Simulation summary

r²SCAN+D3(BJ) run on HfPt2Se4Te2 [Cm, #8], biaxially strained by -2% in the (001) plane finished: near-Fermi-level density of states (DOS, window half-width ≈ 0.2 eV) = 0.170 states/eV per atom, strain energy E_s = 8.380 meV atom⁻¹, avg. in-plane stress (+ = tension) = -2.625 GPa
LDA run on CuSi2 [Fm-3m, #225] finished: near-Fermi-level density of states (DOS, window half-width ≈ 0.2 eV) = 0.365 states/eV per atom, ⟨v_F⟩ = 10.69 10⁵ m/s
PBEsol run on Al4As3N [Pm-3m], on the lattice of Ga4As3N (remark: doubtful) finished: near-Fermi-level density of states (DOS, window half-width ≈ 0.2 eV) = 0.461 states/eV per atom
r²SCAN run on CeCoGeH [P4/nmm, #129], biaxially strained by -1.6% in the (110) plane (remark: doubtful: the average over energy may be far from the value at the Fermi level itself, and can even change the other way) finished: near-Fermi-level density of states (DOS, window half-width ≈ 0.2 eV) = 0.903 states/eV per atom
LDA run on Zr2SbP [P63/mmc] finished: near-Fermi-level density of states (DOS, window half-width ≈ 0.2 eV) = 0.260 states/eV per atom
HSEsol run on Y3NiAg2 [P4/mmm, #123] finished: near-Fermi-level density of states (DOS, window half-width ≈ 0.2 eV) = 0.534 states/eV per atom
PBEsol run on Cr [Pm-3n] finished: near-Fermi-level density of states (DOS, window half-width ≈ 0.2 eV) = 0.629 states/eV per atom
optB88-vdW run on Cr2Ru [Fd-3m, #227], pressure: 1.5 GPa finished: near-Fermi-level density of states (DOS, window half-width ≈ 0.2 eV) = 0.758 states/eV per atom
r²SCAN+rVV10 run on Nb2CoCu [I4/mmm, #139] finished: near-Fermi-level density of states (DOS, window half-width ≈ 0.2 eV) = 0.842 states/eV per atom
HSE06 run on TaW4Cr4 [I4/mmm] finished: near-Fermi-level density of states (DOS, window half-width ≈ 0.2 eV) = 0.376 states/eV per atom
PBEsol run on AlB2-type hafnium diboride finished: near-Fermi-level density of states (DOS, window half-width ≈ 0.2 eV) = 0.092 states/eV per atom
rev-vdW-DF2 run on CdI2-type hafnium ditelluride, biaxially strained by -3.6% in the (0001) plane finished: near-Fermi-level density of states (DOS, window half-width ≈ 0.2 eV) = 0.321 states/eV per atom, ⟨v_F⟩ = 5.760 10⁵ m/s, strain energy E_s = 21.15 meV atom⁻¹, avg. in-plane stress (+ = tension) = -3.160 GPa
SOGGA run on La2MnIr3As4 [P-4m2, #115] finished: near-Fermi-level density of states (DOS, window half-width ≈ 0.2 eV) = 0.480 states/eV per atom, spin polarisation near the Fermi level = 14.71 %, largest on-site spin moment = 3.339 μ_B
TASK run on Lu3PBi2 [P-3m1, #164], biaxially strained by -2.25% in the (0001) plane finished: near-Fermi-level density of states (DOS, window half-width ≈ 0.2 eV) = 0.174 states/eV per atom
HSE06 run on Ba3Zn2Sn4 [C2/m, #12], biaxially strained by +2% in the (001) plane finished: near-Fermi-level density of states (DOS, window half-width ≈ 0.2 eV) = 0.165 states/eV per atom, strain energy E_s = 6.786 meV atom⁻¹, avg. in-plane stress (+ = tension) = 1.619 GPa
LDA run on TiAg2Al [P4/mmm, #123] finished: near-Fermi-level density of states (DOS, window half-width ≈ 0.2 eV) = 0.952 states/eV per atom, ⟨v_F⟩ = 3.839 10⁵ m/s, largest on-site spin moment = 0.000 μ_B
r²SCAN run on HfTa2Fe3 [P4/mmm, #123] finished: near-Fermi-level density of states (DOS, window half-width ≈ 0.2 eV) = 0.593 states/eV per atom, spin polarisation near the Fermi level = 53.67 %, largest on-site spin moment = 1.493 μ_B, μ_orb of the most magnetic element = 0.020 μ_B
PBEsol run on Mn2FeAl [Fm-3m, #225] (remark: not the ground state; doubtful) finished: near-Fermi-level density of states (DOS, window half-width ≈ 0.2 eV) = 1.176 states/eV per atom, spin polarisation near the Fermi level = 43.98 %
LDA run on Ti2Rh [I4/mmm, #139] finished: near-Fermi-level density of states (DOS, window half-width ≈ 0.2 eV) = 0.499 states/eV per atom, ⟨v_F⟩ = 3.971 10⁵ m/s
LDA run on Zr2Au4Zn3 [C2/m] finished: near-Fermi-level density of states (DOS, window half-width ≈ 0.2 eV) = 0.448 states/eV per atom
HSE06 run on TlFeSe2 [C2/m, #12], -3% uniaxial deformation along [010], cell otherwise fixed (remark: not the ground state; doubtful: it relaxed to a cell whose proportions differ from the given one's by over 8%) finished: near-Fermi-level density of states (DOS, window half-width ≈ 0.2 eV) = 0.182 states/eV per atom, strain energy E_s = 6.085 meV atom⁻¹, applied uniaxial stress (σ > 0 for tension) = -2.551 GPa
PBEsol run on Nb2Ir2In [P4/mbm], on the lattice of Nb2Co2In finished: near-Fermi-level density of states (DOS, window half-width ≈ 0.2 eV) = 0.565 states/eV per atom
vdW-DF-cx run on TaMoCo [I4mm, #107] finished: near-Fermi-level density of states (DOS, window half-width ≈ 0.2 eV) = 1.341 states/eV per atom, ⟨v_F⟩ = 2.702 10⁵ m/s, spin polarisation near the Fermi level = -2.11 %, largest on-site spin moment = 0.923 μ_B
PBEsol run on La4CoBi2 [I4/mmm] finished: near-Fermi-level density of states (DOS, window half-width ≈ 0.2 eV) = 0.863 states/eV per atom, isotropic shear modulus μ (Hill approximation) = 25.93 GPa, VRH Young's modulus = 67.30 GPa, elastic stiffness constant C11 = 93.36 GPa, elastic stiffness constant C12 = 33.77 GPa, elastic stiffness constant C13 = 36.19 GPa
r²SCAN run on Ti2NbSb [Ama2, #40], biaxially strained by -1.5% in the (001) plane finished: near-Fermi-level density of states (DOS, window half-width ≈ 0.2 eV) = 1.212 states/eV per atom, strain energy E_s = 4.288 meV atom⁻¹, avg. in-plane stress (+ = tension) = -2.716 GPa
PBEsol run on Ca2Zr2N5 [P4/mmm, #123], in the unit cell of Ba2Zr2N5 finished: near-Fermi-level density of states (DOS, window half-width ≈ 0.2 eV) = 0.591 states/eV per atom
PBEsol run on Pt5ZnP [P4/mmm, #123], pressure: 5 GPa finished: near-Fermi-level density of states (DOS, window half-width ≈ 0.2 eV) = 0.440 states/eV per atom
r²SCAN+rVV10 run on MoTiSe4 [C2/m, #12], in the unit cell of HfTiSe4 finished: near-Fermi-level density of states (DOS, window half-width ≈ 0.2 eV) = 0.346 states/eV per atom, spin polarisation near the Fermi level = 89.74 %, largest on-site spin moment = 1.828 μ_B
LDA run on Nb4Au3 [P6/mmm] finished: near-Fermi-level density of states (DOS, window half-width ≈ 0.2 eV) = 0.939 states/eV per atom
r²SCAN run on Co2PdAl4 [Imm2, #44] finished: near-Fermi-level density of states (DOS, window half-width ≈ 0.2 eV) = 0.480 states/eV per atom, isotropic shear modulus μ (Hill approximation) = 55.98 GPa, VRH Young's modulus = 149.1 GPa, polycrystalline Poisson's ratio ν (Hill average) = 0.332, longitudinal sound velocity v_l (polycrystalline) = 6.099 km s⁻¹, transverse acoustic velocity v_T in polycrystalline form = 3.059 km s⁻¹
r²SCAN run on WFe2Ni [P4/mmm, #123] finished: near-Fermi-level density of states (DOS, window half-width ≈ 0.2 eV) = 0.521 states/eV per atom, ⟨v_F⟩ = 3.699 10⁵ m/s, spin polarisation near the Fermi level = -39.64 %, largest on-site spin moment = 1.754 μ_B
HISS run on Pd5Ag2Te [I4mm, #107], -2.4% strain applied along the [001] axis finished: near-Fermi-level density of states (DOS, window half-width ≈ 0.2 eV) = 0.222 states/eV per atom, strain energy E_s = 2.914 meV atom⁻¹, applied uniaxial stress (σ > 0 for tension) = -2.468 GPa